## TaNi5 in Cmmm
hybrid DFT (HSE06) results
N(E) within ~0.2 eV of EF: 0.421 states/eV per atom
modulus of rigidity (Hill average): 90.61 GPa
polycrystalline Young's modulus (Hill): 239.4 GPa
Poisson's ratio (Voigt–Reuss–Hill average): 0.321
longitudinal sound speed in the polycrystalline material: 5.486 km/s
vt (polycrystal): 2.814 km/s